DFT results

| Formula | System | Functional | Remark | log₁₀ of the uptake-rate ratio of oxidized Mo to SiO2 at 150 °C | log₁₀ of the uptake-rate ratio of oxidized Mo to SiO2 at 250 °C | log₁₀ of the uptake-rate ratio of oxidized Mo to SiO2 at 350 °C |
|---|---|---|---|---|---|---|
| amorphous MoO3 with 4.1 OH per nm² (a model of molybdenum's native oxide) versus amorphous SiO2 with 4.1 OH per nm² | initial uptake of bis(cyclopentadienyl)dimethylhafnium with no inhibitor, precursor at 10 Pa | transition-state theory on r2SCAN+rVV10 (no better than guessing on published processes) | this method missed its lab check on sticking probabilities; first steps on ideal surfaces, not a film's selectivity; one patch of a glass that a learned potential made; the slab has a lower form; this approach missed its lab check on selectivity; uptake on oxidised Mo may be too high | 0.0 | 0.0 | 0.3 |